{"compound": "alpha-Al2O3", "space_group": "R-3c", "system": "Ge substituting for Al, total spin moment of 0 μB in the -1 charge state and 1 μB in the -2 charge state", "method": "DD-r2SCAN", "remark": "one charge is never the lowest (negative U); such barriers missed their lab check, and real ones can be far lower", "height of the crossing point above the initial-state minimum in the configuration coordinate diagram, electron capture at q = -1 [eV]": 0.06, "Marcus barrier for conduction-band electron capture by the -1 charge state [eV]": 0.04}
{"compound": "substitutional N_Si near the interface of HfO2 with an Si(001) substrate", "system": "2.1 Å below the upper HfO2/Si(001) interface (interface 1), in the Si", "method": "TASK", "remark": "one site in one model; includes a wider rearrangement of the stack; the same calculation in HSE06 missed its lab check", "0/-1 trap level above the silicon valence band edge [eV]": 0.56}
{"compound": "monolayer ZrS2 on a polar monolayer of CuBiP2S6", "system": "√3×√3 on 1×1 cells, rotated by 30°, the polar layer strained to fit, the polar layer's dipole away from ZrS2, which lies on its side without the Cu", "method": "rev-vdW-DF2", "remark": "not checked against measurements", "valence band maximum of ZrS2 relative to that of the polar layer [eV]": -0.146, "ZrS2 VBM with respect to the vacuum level below the polar layer [eV]": -6.256, "lowest conduction-band energy of ZrS2 referred to the vacuum on the polar-layer side of the heterostructure [eV]": -5.127}
{"compound": "F-43m InSb containing 4.5×10²⁰ cm⁻³ of Hg_In defects (3.12% of In sites)", "system": "ordered neutral dopants, r2SCAN+rVV10 lattice parameters of the pristine host, spin-orbit coupling neglected", "method": "HSE06 on r2SCAN geometries", "remark": "this method missed its lab check", "calculated doping-induced change in the separation of the host-like conduction and valence band edges [eV]": -0.064}
{"compound": "gaseous LaCp2Br", "system": "name: bromobis(cyclopentadienyl)lanthanum", "method": "ωB97M-V//ωB97X-D3(BJ)", "remark": "not checked against measurements", "first vertical ionization energy [eV]": 8.60, "AIE [eV]": 8.08, "vertical electron affinity EA_v [eV]": 0.48, "EA_ad [eV]": 0.62, "anion vertical detachment energy [eV]": 0.63}
{"compound": "4H-SiC", "system": "Sc substituting for Si paired with a C vacancy, 4H host, complex of charge -1 spanning the C site (4 Si atoms 1.88–1.90 Å away) and the Si site (4 C atoms 1.88–1.89 Å away)", "method": "r²SCAN", "remark": "the ground state's spin is unsure; the vacancy's electrons may be shared out unevenly", "Si Bader charge (one atom, 2.2 Å from the defect center) [e]": 1.62, "average partial charge from Bader analysis of 2 silicon atoms 2.3 Å away from the defect center [e]": 1.94, "average partial charge from Bader analysis of 3 carbon atoms 2.6 Å away from the defect center [e]": -2.63, "C Bader charge (one atom, 2.9 Å from the defect center) [e]": -2.73, "C Bader charge (one atom, 3.0 Å from the defect center) [e]": -2.64, "C Bader charge (one atom, 3.1 Å from the defect center) [e]": -2.65}
{"compound": "amorphous Si3N4 with 4.3 NH2 and 4.3 NH per nm²", "system": "band of the antisymmetric N-H stretch of hydrogen-bonded NH2 bonded to Si (one mode per cell) at the reacting site before the step N-H* + Hf(NMe2)4 → N-Hf(NMe2)3* + HNMe2, 1.2 nm² cell", "method": "PBEsol", "remark": "one small patch, and a learned potential made the glass", "avg. bond length (stretching bonds) [Å]": 1.019}
{"compound": "one Au adatom on strained Cu(110) (ε_xx = ε_yy = +1.5%)", "method": "transition-state theory on r2SCAN+rVV10", "remark": "not checked against measurements", "surface-diffusion hop rate per path, lowest-barrier direction, 25 °C [s⁻¹]": 290000, "surface-diffusion hop rate per path, lowest-barrier direction, 100 °C [s⁻¹]": 6.5e+06, "surface-diffusion hop rate per path, lowest-barrier direction, 250 °C [s⁻¹]": 2.2e+08, "surface-diffusion hop rate per path, lowest-barrier direction, 400 °C [s⁻¹]": 1.6e+09}
{"compound": "amorphous In-Ga-Zn oxide (In:Ga:Zn = 4:1:1)", "system": "In atom (neighbours O at 2.03, 2.08, 2.09 and 2.10 Å; nearest metal In at 3.13 Å; 2.41 Å from the defect) at an O vacancy (charge +2; the missing O was bonded to 4 In; nearest metals In at 2.2 Å, In at 2.4 Å, In at 2.5 Å, In at 2.7 Å and In at 3.6 Å)", "method": "HSE06 on r2SCAN geometries", "remark": "such values missed their lab check, which had only other elements; a learned potential made the glass", "¹¹⁵In NQCC (C_Q) [MHz]": -212, "η (EFG)": 0.65}
{"compound": "Si3≡Si• center with its central Si replaced by N near the interface between Si2N2O and Si(001)", "system": "in the silicon, 1.0 Å away from interface 2", "method": "HISS", "remark": "one site in one model; shallow levels aren't counted", "stable defect charge at E_F − E_V = 0, with E_V that of Si [e]": 0.00, "q at E_F = E_CBM of Si [e]": -1}
{"compound": "C2H2(ad) → CHC(ad) + H(ad) on RuSi(110) (CsCl prototype, Ru/Si-terminated) with SiCl precoverage 9.3 nm⁻²", "system": "0.97 nm² surface supercell", "method": "harmonic transition-state theory on RPBE//rev-vdW-DF2", "remark": "the layer has a lower arrangement that the search missed; the surface itself rearranges; the layer rearranges into a lower form than its reference", "log10 of the probability of reaction per impinging gas molecule at 300 °C, provided the layer does not block it": -18.1}
{"compound": "OH⁻-induced Ge–Ge cleavage of GeH2(GeH3)-GeH3 in water (cluster model for Ge)", "system": "explicit solvation by 2 extra waters, 1 molar etchant, direct channel, not via an adduct", "method": "ωB97M-V/C-PCM//B3LYP-D4", "remark": "this method missed its lab check; ωB97M-V's barriers for Ge and SiGe are far above those from measured etch rates", "free energy of activation ΔG_act (25 °C, max. rise from reactants or any prior minimum) [kJ/mol]": 81.0, "log10 of the Eyring rate constant per bond (s⁻¹) at 25 °C and 1 M etchant": -1.4}
{"compound": "clean Mo(211) surface after uptake of 1.0 N atoms/nm²", "system": "reaction NH3(g) → N(surface) + 3/2 H2(g), surface unit cell of 0.97 nm²", "method": "r2SCAN+rVV10", "remark": "this method missed its lab check; r2SCAN+rVV10's magnetism here may be an artefact", "average ΔE of reaction over the coverage range from zero to the present coverage [eV]": -0.54}
{"compound": "bond scission of adsorbed Al(CH2CHCH2)(C2H5)2 that gives Al(CH2CHCH2)(C2H5)* and C2H5* on the Al-terminated (100) surface of NiAl", "method": "RPBE//rev-vdW-DF2", "intrinsic activation energy of the surface step, from the adsorbed reactant [eV]": 0.49, "apparent activation barrier, referenced to the gas-phase reactant [eV]": -0.73}
{"compound": "diamond-cubic Ge", "space_group": "Fd-3m", "system": "In on Ge's site next to In on Ge's site, net spin 0 μB at charge 0 and 1 μB at charge -1", "method": "DD-r2SCAN", "remark": "the pair isn't bound at some charges", "mass-weighted structural difference ΔQ = (Σ m_i ΔR_i²)^½ between charge states 0 and -1 [amu^½ Å]": 2.02, "largest single-atom relaxation between charge states 0 and -1 [Å]": 0.09}
{"compound": "Ta4N5", "space_group": "I4/m", "system": "interstitial Mg", "method": "optB86b-vdW on r2SCAN geometries", "remark": "not checked against measurements", "solution energy of Mg relative to bulk Mg [eV]": -0.51}
{"compound": "aqueous cleavage of the Ge-O bond of GeH2(GeH3)-OH (a cluster model of germanium) by F⁻", "system": "3 additional explicit H₂O, etchant at 1 mol L⁻¹, associative reaction path", "method": "r2SCAN-D4/SMD//B3LYP-D4", "remark": "this method missed its lab check", "Gibbs free energy of the product complex relative to the separated reactants at 25 °C [kJ/mol]": 78.5}
{"compound": "Ru(0001) (clean surface)", "system": "C atom (bonded to 2 H and 2 C; one of 2 alike) of intact adsorbed (benzene)(1,3-cyclohexadiene)ruthenium, adsorbed at an areal density of 0.99/nm²", "method": "PBEsol ΔSCF on r2SCAN+rVV10 geometries", "remark": "not checked against measurements; partly dissociated, with a bond stretched by over 18%; the hole is probably overscreened in this small cell; a charge-transfer final state, so the main line may lie higher", "core-level C 1s binding-energy shift (relative to C bonded to 2 H and 2 C in gaseous Ru(C6H6)(chd), after adding the adsorbate-free surface's work function) [eV]": 0.33}
{"compound": "amorphous In-Ga-Zn oxide (In:Ga:Zn = 1:3:2)", "system": "Zn atom (bonded to 4 O; 2.63 Å from the defect) at interstitial H (charge +1; as a hydroxyl; nearest metals Zn at 2.2 Å, Zn at 2.4 Å, In at 2.6 Å, Zn at 2.6 Å and Ga at 2.9 Å)", "method": "LAK on r2SCAN geometries", "remark": "such values missed their lab check; a learned potential made the glass", "C_Q (e²qQ/h) of ⁶⁷Zn [MHz]": 36.2}
{"compound": "rocksalt TaC", "space_group": "Fm-3m", "system": "Au substituting for Ta paired with a Ta vacancy, ground-state configuration along the migration path", "method": "r²SCAN", "remark": "a rival form or path lies close; not checked against measurements", "trace of the relaxation volume tensor [Å3]": 5.7}
{"compound": "AlN", "space_group": "P63mc", "system": "ordered alloy with B on 1 of 8 Al sites, wurtzite structure, neutral Al7BN8 cell of symmetry P3m1, in shear on (10-10) along [-12-10], other stresses relaxed", "method": "RPBE", "remark": "the structure may change to another form before the highest stress", "true stress in shear at 16.5% strain [GPa]": 13.1, "true stress in shear at 20% strain [GPa]": 14.4, "true stress in shear at 21.8% strain [GPa]": 14.7, "true stress in shear at 23.5% strain [GPa]": 14.5, "true stress in shear at 23.9% strain [GPa]": 14.3}
{"compound": "rutile GeO2 (P42/mnm) with Zr on 4.17% of the Ge sites (1.5×10²¹ cm⁻³)", "system": "periodic array of neutral dopants, at the undoped r2SCAN lattice, no spin-orbit coupling", "method": "HSE06 on r2SCAN geometries", "remark": "not checked against measurements", "mean energy of the third-lowest Zr d level in the conduction band (above the valence band edge) [eV]": 6.88, "bottom of the third-lowest Zr d level in the conduction band (above the valence band edge) [eV]": 6.81, "top of the third-lowest Zr d level in the conduction band (above the valence band edge) [eV]": 6.93, "filling of the third-lowest Zr d level in the conduction band [%]": 0.0, "share on Zr of the third-lowest Zr d level in the conduction band [%]": 76}
{"compound": "(101)-oriented α-cristobalite SiO2 with a single-silanol surface concentration of 4.9 × 10¹⁴ cm⁻²", "system": "C atom (in a molecule with no bond to the surface; bonded to O and Co; one of 6 alike) of intact adsorbed dicobalt hexacarbonyl tert-butylacetylene, adsorbed at an areal density of 0.61/nm²", "method": "r2SCAN ΔSCF on r2SCAN+rVV10 geometries", "remark": "not checked against measurements; less sure, as electrons probably drifted into a level that the hole pulls down", "core-level C 1s binding-energy shift (relative to C bonded to O and Co in gaseous CCTBA, a mean over 6 such atoms) [eV]": -0.37, "final-state (screening) part of the C 1s shift (relative to C bonded to O and Co in gaseous CCTBA, a mean over 6 such atoms) [eV]": -0.51}
{"compound": "a free-standing (101) film of 6 cation layers cut from tetragonal (P42/nmc) Hf0.5Zr0.5O2", "system": "indexed on a 3.6 × 3.6 × 5.2 Å cell, Hf and Zr in alternate planes, bare, doped with 1 Ca for Hf and 1 O vacancy per 45 Å² cell, dopants in the middle layers", "method": "one-shot HSE06 on r2SCAN+rVV10 orbitals and geometries", "remark": "not checked against measurements; the doped film is only metastable; the k-mesh can miss a band edge", "depth of the valence band maximum below the higher of the two surface vacuum levels [eV]": 7.89, "IP (surface with the lower vacuum level) [eV]": 7.56, "electron affinity referenced to the higher of the slab's two vacuum levels [eV]": 2.37, "electron affinity χ at the face with the lower vacuum level [eV]": 2.04, "calculated band gap (counting any surface states) [eV]": 5.52}
{"compound": "monoclinic HfO2(-111) hydroxylated with 2.3 nm⁻² terminal OH and 2.3 nm⁻² bridging OH", "system": "recoil ejection of O from the surface, O atom 1.75 Å below the topmost atom, with 3 O-Hf bonds to the surface, 10.97 eV recoil along the outward surface normal, 1.31 nm² cell, 0 K, single trajectory", "method": "r2SCAN molecular dynamics", "kinetic energy of the oxygen atom's motion normal to the surface at 54.88 fs into the trajectory [eV]": 1.35, "kinetic energy of the oxygen atom's motion normal to the surface at 66.88 fs into the trajectory [eV]": 1.18}
{"compound": "amorphous Ga-Zn oxide (Ga:Zn = 2:1)", "system": "O atom (bonded to 2 Ga; 2.71 Å from the defect) at an O vacancy with one H 2.8 Å away (charge -1; as H on metal; the missing O was bonded to 2 Ga and 1 Zn; the metals nearest to the vacant site are Ga at 1.5 Å, Ga at 1.5 Å, Zn at 2.6 Å, Ga at 3.5 Å and Zn at 3.5 Å)", "method": "r²SCAN", "remark": "not checked against measurements; a learned potential made the glass; metals trap two of the electrons; without the cell's charged background, about 0.2 eV higher per unit of positive charge; with the core hole its sign may differ", "initial-state oxygen 1s core-electron binding energy minus its mean value in the film without defects [eV]": -1.13, "initial-state contribution to the O 1s binding energy shift, referenced to the same atom with no defect present [eV]": -0.47}
{"compound": "amorphous In-Ga-Zn oxide (In:Ga:Zn = 2:1:3)", "system": "mean spectrum of 8 random O atoms, defect-free, quenched sample 4, 1 eV broadening, energy scale calibrated to ZnO's measured peak", "method": "r2SCAN with a full core hole", "remark": "not checked against measurements; a learned potential made the glass", "oxygen K-edge photoabsorption cross section at peak 1 of 2 [Mb]": 0.89, "σ_abs at O K-edge peak 2 of 2 [Mb]": 0.83}
{"compound": "the aqueous oxidation of the Si-H bond of SiH(GeH3)2-H (a cluster model of SiGe) by peracetic acid with HF", "system": "3 further explicit waters, etchant at 1 mol/L, its parts already together, one-step oxidation", "method": "LC-ωPBE-D3(BJ)/SMD//B3LYP-D4", "remark": "this method missed its lab check; the change with temperature is unreliable", "per-bond log10 TST rate (rate in s⁻¹) for 1 M preassociated etchant at T = 80 °C": -12.0}
{"compound": "an extra Rh atom in amorphous SrTiO3", "system": "charge -1, Fermi level at mid-gap, mean over cells' lowest sites", "method": "HSE06 on r2SCAN geometries", "remark": "not checked against measurements; a learned potential made the glass", "insertion energy relative to an isolated Rh atom [eV]": -1.17}
{"compound": "O vacancy next to 2 substitutional N on 2 neighboring O sites, near the interface of amorphous Al2O3 on amorphous InGaZn4O7", "system": "in the amorphous Al2O3, 0.1 Å away from interface 1", "method": "TASK", "remark": "one site in one model; shallow levels aren't counted; involves a charge at which two N have bonded as N2 or its anion; the defect moves or rebonds away from this site; includes a wider rearrangement of the stack", "stable charge state at the VBM of amorphous InGaZn4O7 [e]": 6}
{"compound": "Co transport along the Σ11 (113)/[1-10] symmetric tilt grain boundary in face-centred cubic Ir", "method": "PBEsol", "remark": "the same calculation in r2SCAN missed its lab check", "ΔE for moving the solute from its most stable bulk Ir site to the segregation site (negative = downhill) [eV]": -0.11}
{"compound": "Si(110), with one H on each top Si atom", "system": "etch step (*Si)Si(OH)3 + H2O2(g) → *Si(OH) + Si(OH)4(g) (H2O2 breaking the last Si-Si back bond; once the site has reacted with 2 H2O), 1.25 nm² cell", "method": "HSE06-D3(BJ)//r2SCAN+rVV10", "remark": "r2SCAN+rVV10 missed its lab check on barriers; a lower path may exist; may include the relief of strain in an etched pit", "E(TS) − E(adsorbed products) [eV]": 7.79}